crystal, space group, theory, remark, result
monoclinic FeTiSiO5, #9, GGA-PBEsol, -, largest atomic magnetic moment 3.36 Bohr magnetons; volume magnetization μ0M 0.00 T; ferromagnetic stabilization energy relative to the lowest competing magnetic order -40 meV per magnetic atom
rhombohedral PdSnF6, #148, HSE, -, largest atomic magnetic moment 1.51 Bohr magnetons; volume magnetization μ0M 0.00 T; ferromagnetic stabilization energy relative to the lowest competing magnetic order -5 meV per magnetic atom
cubic MgTi2Se4, #227, r²SCAN, -, largest atomic magnetic moment 0.87 Bohr magnetons; magnitude of the spin polarization at the Fermi level 100 %
monoclinic LaMnSiN3, #12, r²SCAN, -, largest atomic magnetic moment 3.79 Bohr magnetons; volume magnetization μ0M 0.00 T; ferromagnetic stabilization energy relative to the lowest competing magnetic order -223 meV per magnetic atom
monoclinic CuPd2Cl6, #12, r²SCAN+rVV10, -, largest atomic magnetic moment 0.58 Bohr magnetons; volume magnetization μ0M 0.00 T; ferromagnetic stabilization energy relative to the lowest competing magnetic order -5 meV per magnetic atom
trigonal CoCr5O9, #147, r²SCAN+U, the magnetic order is undecided, largest atomic magnetic moment 2.41 Bohr magnetons; volume magnetization μ0M 0.00 T; ferromagnetic stabilization energy relative to the lowest competing magnetic order -31 meV per magnetic atom
triclinic LiMnF4, #1, r²SCAN+U, the magnetic order is undecided, largest atomic magnetic moment 3.28 Bohr magnetons; volume magnetization μ0M 0.40 T; ferromagnetic stabilization energy relative to the lowest competing magnetic order 0.0 meV per magnetic atom
cubic LiCu4FeO8, #216, r²SCAN, -, largest atomic magnetic moment 3.52 Bohr magnetons; volume magnetization μ0M 0.25 T; ferromagnetic stabilization energy relative to the lowest competing magnetic order -153 meV per magnetic atom
monoclinic KNiRuO4, #11, r²SCAN+U, the magnetic order is undecided, largest atomic magnetic moment 1.56 Bohr magnetons; volume magnetization μ0M 0.12 T; magnitude of the spin polarization at the Fermi level 100 %; ferromagnetic stabilization energy relative to the lowest competing magnetic order -118.4 meV per magnetic atom
triclinic Cs3V7O16, #2, r²SCAN+U, the magnetic order is undecided, largest atomic magnetic moment 0.72 Bohr magnetons; volume magnetization μ0M 0.14 T
cubic Cs2KFeF6, #225, r²SCAN, -, largest atomic magnetic moment 4.03 Bohr magnetons; volume magnetization μ0M 0.32 T; ferromagnetic stabilization energy relative to the lowest competing magnetic order 0.0 meV per magnetic atom
tetragonal LuTaGe, #139, r²SCAN, -, largest atomic magnetic moment 0.11 Bohr magnetons; volume magnetization μ0M 0.07 T; magnitude of the spin polarization at the Fermi level 14 %; ferromagnetic stabilization energy relative to the lowest competing magnetic order 20 meV per magnetic atom
orthorhombic Fe2NiPd2Pt3, #25, r²SCAN, -, largest atomic magnetic moment 3.56 Bohr magnetons; volume magnetization μ0M 1.02 T; magnitude of the spin polarization at the Fermi level 52 %; ferromagnetic stabilization energy relative to the lowest competing magnetic order 10 meV per magnetic atom
tetragonal EuZnF4, #88, r²SCAN, the magnetic order is undecided, largest atomic magnetic moment 6.72 Bohr magnetons; volume magnetization μ0M 0.94 T; magnitude of the spin polarization at the Fermi level 91 %; ferromagnetic stabilization energy relative to the lowest competing magnetic order 1 meV per magnetic atom
monoclinic NiPdF4, #14, r²SCAN, -, largest atomic magnetic moment 1.68 Bohr magnetons; volume magnetization μ0M 0.00 T; ferromagnetic stabilization energy relative to the lowest competing magnetic order -55 meV per magnetic atom
ReF4, C2/m, r²SCAN, -, largest atomic magnetic moment 1.33 Bohr magnetons; volume magnetization μ0M 0.00 T; ferromagnetic stabilization energy relative to the lowest competing magnetic order -123 meV per magnetic atom
monoclinic Cs2NiO2(O2), #15, r²SCAN+U, -, largest atomic magnetic moment 0.78 Bohr magnetons; volume magnetization μ0M 0.07 T; ferromagnetic stabilization energy relative to the lowest competing magnetic order -6 meV per magnetic atom
antiperovskite Mn3IrN, -, r²SCAN, -, largest atomic magnetic moment 3.18 Bohr magnetons; volume magnetization μ0M 0.00 T; magnitude of the spin polarization at the Fermi level 0.0 %; ferromagnetic stabilization energy relative to the lowest competing magnetic order -235 meV per magnetic atom
AgUOsO6, P21, r²SCAN, -, largest atomic magnetic moment 1.12 Bohr magnetons; volume magnetization μ0M 0.00 T; ferromagnetic stabilization energy relative to the lowest competing magnetic order -92.3 meV per magnetic atom
CrPS4, C2/m, GGA-PBE, -, largest atomic magnetic moment 2.62 Bohr magnetons; volume magnetization μ0M 0.24 T; ferromagnetic stabilization energy relative to the lowest competing magnetic order 0.0 meV per magnetic atom
CrWO4, C2/m, GGA-PBE, -, largest atomic magnetic moment 2.24 Bohr magnetons; volume magnetization μ0M 0.00 T; ferromagnetic stabilization energy relative to the lowest competing magnetic order -71 meV per magnetic atom
orthorhombic Na2RhAs, #63, r²SCAN, -, largest atomic magnetic moment 0.97 Bohr magnetons; volume magnetization μ0M 0.20 T; magnitude of the spin polarization at the Fermi level 31 %; ferromagnetic stabilization energy relative to the lowest competing magnetic order 0.0 meV per magnetic atom
monoclinic Li2MnCl5, #12, r²SCAN+U+rVV10, -, largest atomic magnetic moment 3.75 Bohr magnetons; volume magnetization μ0M 0.00 T; ferromagnetic stabilization energy relative to the lowest competing magnetic order -37 meV per magnetic atom
tetragonal KNiCoF6, #131, r²SCAN+U, -, largest atomic magnetic moment 3.11 Bohr magnetons; volume magnetization μ0M 0.00 T; ferromagnetic stabilization energy relative to the lowest competing magnetic order -139 meV per magnetic atom